DFT results

TiGeO4, (100) film, about 9 Å thick (on the ordered crystal's own axes)
functional: PBEsol
a-axis length: 3.700 angstrom
cell length b: 9.673 angstrom
average nearest-neighbor distance ⟨d_NN⟩: 1.851 angstrom
height difference Δz between the highest and lowest atoms: 7.916 angstrom

Sr₅Cu₂O₈ (I4/mmm), neutral V_{Sr} defect (site 1 of 2), 45-atom supercell, referenced to the pure elements
functional: OFR2
remark: doubtful: it includes the strain energy of another functional's geometry
defect formation energy: 6.21 eV